Simulation summary

When an In atom (bonded to 4 O; to 5 O without the defect; 2.65 Å from the defect) at an O vacancy (charge +2; the missing O was bonded to 2 In and 1 Ga; nearest metals In at 2.6 Å, In at 2.6 Å, Zn at 2.8 Å, In at 2.9 Å and Ga at 3.1 Å) in amorphous InGaZnO₄ cooled from the melt at 270 K/ps is calculated with HSE06 on r2SCAN geometries (remark: such values missed their lab check, which had only other elements; a learned potential made the glass), the nuclear quadrupole interaction constant C_Q(¹¹⁵In) is 559 MHz.